GaN (gallium nitride), fluorine-for-nitrogen substitution, lowest-energy configuration for each charge state | DD-r2SCAN (remark: not checked against measurements) | (2+/0) charge transition level above the VBM 2.94 eV | pressure coefficient of ε(+2/0) − EV -3 meV/GPa | pressure coefficient of EC − ε(+2/0) 40 meV/GPa
substitutional C at the N site in a freestanding β-ZrNCl monolayer | rev-vdW-DF2 (remark: such values missed their lab check) | (2+/+) charge transition level above the VBM 0.04 eV | (2+/+) charge transition level below the CBM 1.87 eV | defect level ε(+2/+1) with respect to the vacuum level -6.84 eV | (+/−) charge transition level above the VBM 0.82 eV | (+/−) charge transition level below the CBM 1.10 eV | defect level ε(+1/-1) with respect to the vacuum level -6.06 eV
4H-SiC (P63mc), interstitial carbon, N↑ − N↓ equivalent to 1 μB at q = -1 and 0 μB at q = -2 | HISS (remark: this method missed its lab check) | (−/2−) charge transition level above the VBM 3.14 eV | (−/2−) charge transition level below the CBM 0.54 eV
HfO2 (P42/nmc), As on O's site | HSE06 (remark: the host's gap may be too narrow; not checked against measurements) | (5+/+) charge transition level above the VBM 3.44 eV | (5+/+) charge transition level below the CBM 2.88 eV | (+/−) charge transition level above the VBM 3.62 eV | (+/−) charge transition level below the CBM 2.70 eV
cubic Sc2O3 (Ia-3), B on O's site | HSE06 (remark: a charge may not be stable; the host's gap may be too narrow) | (4+/3+) charge transition level above the VBM 3.10 eV | (4+/3+) charge transition level below the CBM 2.61 eV
zinc-blende GaP (F-43m), interstitial Na | HSE06 + a hydrogenic model with r2SCAN's band mass (remark: a lower state may be missing; this method missed its lab check) | (+/0) charge transition level above the VBM 2.23 eV | donor ionization energy (+/0) 0.03 eV
Si, bismuth substitutional, N↑ − N↓ equivalent to 0 μB at q = +1 and 1 μB at q = 0 | DD-r2SCAN (remark: depends on the cell's size) | (+/0) charge transition level above the VBM 1.06 eV | donor ionization energy (+/0) 0.09 eV; vs expt.: Si (Fd-3m): defect level below the conduction band 69 meV (for Bi, donor ground state)
single-atom S adsorbate on free-standing puckered SnS monolayer | r2SCAN+rVV10+SOC (remark: one charge is never the lowest in HSE06 (negative U); an unsure charge correction; such values missed their lab check) | (2+/+) charge transition level above the VBM -0.24 eV | (2+/+) charge transition level below the CBM 2.02 eV | defect level ε(+2/+1) with respect to the vacuum level -5.20 eV
interstitial Y in a-SiCN:H with 39 at.% H, ground-state site in each structural model, averaged over models | DD-PBE0 on r2SCAN geometries (remark: not checked against measurements; the glass is a bond-switching model) | (3+/+) charge transition level above the VBM 1.36 eV | (+/0) charge transition level above the VBM 4.10 eV
S substituting for Sn in free-standing monolayer 1T-SnS2 | HSE06 (remark: a charge is only barely stable; such values missed their lab check) | acceptor ionization energy (0/−) 2.44 eV | (0/−) charge transition level below the CBM 0.09 eV | defect level ε(0/-1) with respect to the vacuum level -5.01 eV | (−/2−) charge transition level above the VBM 2.78 eV | (−/2−) charge transition level below the CBM -0.25 eV | defect level ε(-1/-2) with respect to the vacuum level -4.67 eV
bixbyite In2O3 (Ia-3), bismuth-for-indium substitution, lowest-energy configuration for each charge state | r2SCAN (remark: its two charges lie on unlike sites or axes; not checked against measurements) | (2+/+) charge transition level above the VBM 0.93 eV | pressure coefficient of ε(+2/+1) − EV 11 meV/GPa | pressure coefficient of EC − ε(+2/+1) 23 meV/GPa
AlSb (F-43m), interstitial Zn | HSE06 (remark: a lower state may be missing; spin-orbit coupling matters here, and is left out; this method missed its lab check) | (+/0) charge transition level above the VBM 0.62 eV | donor ionization energy (+/0) 1.14 eV
monoclinic ZrO2 (P21/c), Si on Zr's site, net spin 0 μB at charge 0 and 1 μB at charge -1, in a metastable form at charge -1 | HISS (remark: this method missed its lab check) | acceptor ionization energy (0/−) 5.93 eV | (0/−) charge transition level below the CBM 0.20 eV
2H-WSe2, platinum-for-tungsten substitution | r2SCAN+rVV10 with HSE06 band edges (remark: spin-orbit coupling matters here, and is left out; not converged with the cell's size; less sure for a partly filled d or f shell) | (+/0) charge transition level above the VBM 0.26 eV | donor ionization energy (+/0) 1.24 eV
3R-MoS2 (R3m), As on Mo's site | r2SCAN+rVV10 with HSE06 band edges (remark: this method missed its lab check) | acceptor ionization energy (0/−) 0.30 eV | (0/−) charge transition level below the CBM 1.13 eV
ScAl7N8 (Cm), interstitial Ru, an ordered alloy | G0W0@r2SCAN + r2SCAN relaxation energies (remark: a lower state may be missing; not converged with the cell's size; less sure for a partly filled d or f shell; the host's gap may be too narrow; not checked against measurements) | (−/2−) charge transition level above the VBM 4.69 eV
rutile GeO2, hydrogen interstitial | HSE06 + a hydrogenic model with r2SCAN's band mass (remark: the host's gap may be too narrow) | (+/0) charge transition level above the VBM 3.78 eV | donor ionization energy (+/0) 0.02 eV
cubic SrTiO3, indium-for-strontium substitution | r2SCAN with HSE06 band edges (remark: the host's gap is unsure; this method missed its lab check) | (+/−) charge transition level above the VBM 2.89 eV | (+/−) charge transition level below the CBM 0.44 eV
ferroelectric LiTaO3 (R3c), Ti on Li's site | DD-RSH-CAM (remark: less sure for a partly filled d or f shell; a charge may not be stable; this method missed its lab check) | (+/0) charge transition level above the VBM 5.97 eV | donor ionization energy (+/0) 0.65 eV | acceptor ionization energy (0/−) 6.09 eV | (0/−) charge transition level below the CBM 0.53 eV
HfZrO4 (hafnium zirconium oxide) (Cmmm), sodium-for-hafnium substitution | r2SCAN with HSE06 band edges + a polaron self-interaction correction (remark: the host's gap may be too narrow; the carriers probably lie mostly on the host's atoms) | (2−/3−) charge transition level above the VBM 1.08 eV | (2−/3−) charge transition level below the CBM 4.21 eV
beta-Ga2O3, carbon-for-oxygen substitution paired with a carbon-for-oxygen substitution, lowest-energy configuration for each charge state | HSE06 (remark: not checked against measurements) | (2+/+) charge transition level above the VBM 2.86 eV | pressure coefficient of ε(+2/+1) − EV -12 meV/GPa | pressure coefficient of EC − ε(+2/+1) 58 meV/GPa
Re on Hf's site beside a vacancy of S in free-standing monolayer 1T-HfS2 | HSE06 (remark: such values missed their lab check) | (2+/+) charge transition level above the VBM 0.96 eV | (2+/+) charge transition level below the CBM 1.22 eV | defect level ε(+2/+1) with respect to the vacuum level -6.10 eV | (+/0) charge transition level above the VBM 1.32 eV | donor ionization energy (+/0) 0.86 eV | defect level ε(+1/0) with respect to the vacuum level -5.74 eV
Ga_S in free-standing monolayer GaS | r2SCAN+rVV10+SOC (remark: such values missed their lab check) | acceptor ionization energy (0/−) 1.54 eV | (0/−) charge transition level below the CBM 1.26 eV | defect level ε(0/-1) with respect to the vacuum level -4.95 eV | (−/2−) charge transition level above the VBM 3.54 eV | (−/2−) charge transition level below the CBM -0.73 eV | defect level ε(-1/-2) with respect to the vacuum level -2.95 eV
wurtzite CdS (P63mc), H on S's site | DD-RSH-CAM (remark: this method missed its lab check) | (+/−) charge transition level above the VBM 2.65 eV | (+/−) charge transition level below the CBM 0.16 eV
c-BN, yttrium-for-boron substitution | HSE06 (remark: not converged with the cell's size; the host's gap may be too narrow) | (+/0) charge transition level above the VBM 0.29 eV | donor ionization energy (+/0) 5.50 eV
InGaZnO4 (indium gallium zinc oxide) (P2/m), fluorine interstitial paired with a nitrogen-for-oxygen substitution, ordered cation arrangement, most stable geometry at each charge q | HSE06 (remark: the pair may not be bound; its two charges lie on unlike sites or axes; not checked against measurements) | (−/2−) charge transition level above the VBM 2.54 eV | pressure coefficient of ε(-1/-2) − EV -2 meV/GPa | pressure coefficient of EC − ε(-1/-2) 25 meV/GPa
alpha-quartz SiO2 (P3221), vacancy of Si, net spin 1 μB at charge -1 and 0 μB at charge -2, in a metastable form at charge -2 | HSE06 (remark: one charge is never the lowest (negative U)) | (−/2−) charge transition level above the VBM 4.29 eV | (−/2−) charge transition level below the CBM 3.53 eV
β-Si3N4 (P63/m), interstitial Al | G0W0@r2SCAN + r2SCAN relaxation energies (remark: a lower state may be missing; a charge may not be stable; an unsure finite-size correction; the carriers may be the host's own; the host's gap may be too narrow; not converged with the cell's size; not checked against measurements) | (4−/5−) charge transition level above the VBM 6.07 eV
2H-MoSe2 (P63/mmc), Sn on Se's site | r2SCAN+rVV10 with HSE06 band edges | acceptor ionization energy (0/−) 0.64 eV | (0/−) charge transition level below the CBM 0.75 eV | (−/2−) charge transition level above the VBM 0.98 eV | (−/2−) charge transition level below the CBM 0.41 eV
AlN (aluminum nitride), tantalum-for-aluminum substitution, lowest-energy configuration for each charge state | DD-r2SCAN (remark: not checked against measurements) | (+/0) charge transition level above the VBM 4.52 eV | pressure coefficient of ε(+1/0) − EV 6 meV/GPa | pressure coefficient of EC − ε(+1/0) 38 meV/GPa
α-TeO2, nitrogen interstitial | r2SCAN with HSE06 band edges (remark: a lower state may be missing; the host's gap may be too narrow) | (3+/0) charge transition level above the VBM 1.69 eV | (3+/0) charge transition level below the CBM 2.47 eV
N_O in amorphous In-Ga-Zn-O (In:Ga:Zn = 2:3:1), at an O site with original bond lengths of 1.85 and 2.02 Å (Ga–O) and 2.09 Å (In–O) | r2SCAN (remark: a learned potential made the glass; not checked against measurements, and a related check on crystals missed; one site in one model; includes a lasting rearrangement of the glass) | (+/−) charge transition level above the VBM 1.19 eV